DFT results

rhombohedral O6SrTiY2 [R32] by PBEsol+U => calculated smallest direct gap 2.466 eV